crystal & system & theory & remark & mean distance from H to 2 Cd neighbours (for the defect's H, 64-site cell, one k-point) [Å] & net spin moment [μB] \\
\hline
zinc-blende CdTe & vacancy on the Te sublattice adjacent to H at an interstitial site, orthorhombic C_2v center, charge q = -1 & r2SCAN & the cell may be too small & 1.915 & 0 \\